Computed values

## tantalum nickel aluminum nitride (Ta3NiAl2N) in No. 227
DFT (r2SCAN) results
volume per atom: 14 A^3/atom

## Mg2ZrGa in P4/mmm
DFT (r2SCAN) results
volume per atom: 19 A^3/atom

## cesium yttrium tin bromide (CsYSnBr6) in No. 149
r2SCAN+rVV10 results
volume per atom: 41 A^3/atom

## strontium mercury phosphide (Sr3Hg2P4) in No. 12
r2SCAN+rVV10 results
volume per atom: 24 A^3/atom